DFT results

Calculations on tetragonal intermetallic Hf<sub>2</sub>CuIn(1 0 0) surface [I4/mmm] (film thickness 4.4 Å) with DFT-HSE06 yield an E<sub>vac</sub> − E<sub>VBM</sub> of 4.14 eV.
Calculations on a (0 1 0)-oriented surface of monoclinic lanthanum oxide (LaO<sub>2</sub>) [C2/m] (film thickness 4.1 Å) with DFT-HSE06 yield an E<sub>vac</sub> − E<sub>VBM</sub> of 5.03 eV.
Calculations on tetragonal Hg<sub>3</sub>STe<sub>2</sub>(1 0 0) surface [I-4m2] (film thickness 6.7 Å) with TASK yield an E<sub>vac</sub> − E<sub>VBM</sub> of 5.11 eV.
Calculations on a two-dimensional crystal of orthorhombic ZrSnS<sub>3</sub>Se [Pmn2<sub>1</sub>] (thickness of 5 layers) with DFT (LDA) (remark: doubtful) yield an E<sub>vac</sub> − E<sub>VBM</sub> of 6.41 eV.